{"compound": "zinc-blende GaAs", "system": "Cr substitutional on Ga (Cr_{Ga}), charge 0, spin 3/2, about C3v symmetry, nucleus: Cr with 4 As at 2.46 to 2.47 Å, part of the defect and with the most spin", "method": "PBEsol on HSE06 geometries", "remark": "not checked against measurements", "eQV_zz/h at the ⁵³Cr nucleus [MHz]": 23.4}
{"compound": "monoclinic HfO2", "space_group": "P21/c", "system": "Sc on Hf's site next to a vacancy of O, charge +2, spin 1/2, on the O site with 3 Hf at a mean 2.08 Å, about C1 symmetry, nucleus: O with 2 Hf at 2.04 to 2.16 Å and 1 Sc at 2.10 Å, 2.53 Å from the atom with the most spin", "method": "HSE06", "isotropic hyperfine parameter a for ¹⁷O [MHz]": -20.9, "¹⁷O anisotropic hfi parameter (A∥ − a)/2 [MHz]": -18.3, "¹⁷O quadrupole coupling constant [MHz]": 1.83, "η": 0.13, "site spin magnetisation (Voronoi-cell integration) [electrons]": 0.107, "s contribution to the site's PAW-sphere spin magnetisation [electrons]": 0.003}
{"compound": "(2×1) Ge(100) with one bromine atom chemisorbed on each atom of the surface dimers", "system": "etch step (*Ge)2GeBr2 + H2O(g) → (*Ge)GeBr2(OH) + *GeH (H2O breaking the Ge-Ge back bond; once the site has reacted with 1 Br2), supercell cross-section 1.28 nm²", "method": "rev-vdW-DF2//r²SCAN+rVV10", "remark": "r2SCAN+rVV10 missed its lab check on barriers; a higher saddle may lie on the way; includes the strain of a crowded layer; one ligand starts as a bridge to another atom; other bonds change too; the saddle covers only a later part of the step; the saddle covers only part of the step", "reverse barrier [eV]": 0.64}
{"compound": "splitting of surface-bound N2H4 into 2 surface-bound NH2 fragments on the (211) face of rhodium already carrying 2.8 CH2CHCH2 per square nanometer", "system": "cell cross-section 1.07 nm^2", "method": "RPBE//rev-vdW-DF2", "remark": "any barrier to entering the layer is left out", "transition-state level on the energy profile, with the gas-phase reactant as zero [eV]": 0.27}